DFT results

Task: estimate the optB88-vdW//rev-vdW-DF2 result for CH₃NH adsorbed on the W (110) facet (remark: the same calculation in rev-vdW-DF2 missed its lab check).
Answer: reaction energy to form it from the gases CH₄, NH₃ and H₂ -0.48 eV

Q: What does r2SCAN+rVV10//rev-vdW-DF2 give for SiHCl2 adsorbed on Si-terminated CoSi2(111) precovered with 16.1 Si per nm² (1.12 nm² cell) (remark: the same calculation in rev-vdW-DF2 missed its lab check on clean surfaces)?
A: The reaction energy to form it from the gases HCl, SiH₄ and H₂ is -2.51 eV and the ΔΔE_ads vs. clean surface (positive = weaker binding) is 0.29 eV.